With r2SCAN, we obtain for Ca1 O7 V4 (C2/c, #15) a highest spin magnetic moment among all atomic sites of 1.920 μB.

With r2SCAN, we obtain for CdCuF4 (P4/mmm) (remark: not the ground state) a net spin moment of 0.00 Bohr magnetons per atom.

With PET-OMat-S (machine-learned potential), we obtain for AgFeHf2O6 (R3) a bulk modulus of 157 GPa.

With PET-OMAD-S+D3(BJ) (machine-learned potential), we obtain for As1 Na6 P1 S4 Se4 (P1, #1) a cell volume per atom of 20.9 Å³ per atom.

With GW (G0W0 from PBE), we obtain for griceite (LiF) ((001)-plane biaxial strain: -0.5%) a theoretical band gap of 13.35 eV. As measured, unstrained LiF (NaCl structure, Fm-3m) has a band gap of 13.6 eV.

With PBEsol, we obtain for Cl1 La1 O1 (P4/nmm, #129) (remark: without LO-TO splitting) a highest Γ-point phonon frequency of 461 cm-1.

With MACE-MPA-0 (machine-learned potential), we obtain for Cr3 Mo1 N2 (Imm2, #44) (remark: without LO-TO splitting) a highest Γ-point phonon frequency of 503 cm-1.

With PBE, we obtain for Cd2BeSeTe2 (P3m1) an elastic-constant Debye temperature T_D of 196.6 K.

With RPBE+D3, we obtain for ordered AlSb₀.₂₅As₀.₇₅ (P3m1, #156) (remark: without LO-TO splitting) a highest Γ-point phonon frequency of 375 cm-1.

Calculations on cubic SrTiO₃ with TASK (remark: doubtful) yield a directional harmonic mean hole mass ⟨1/m_h*⟩⁻¹ of 0.990 m0.

With PBE, we obtain for C1 Mo1 (P3m1, #156) an electronic DOS in a window of about ±0.4 eV centered on the Fermi energy of 0.440 states/eV per atom.

Calculations on Al6 Cu1 Ru2 (C2/m, #12) (at 10 gigapascals) with PBE yield a lattice parameter a of 8.814 Å, a cell length b of 3.119 Å, a unit-cell parameter c of 9.334 Å, a density of 5.910 g/cm^3, an average nearest-neighbor distance of 2.555 Å and a minimum first-shell distance around Ru of 2.555 Å.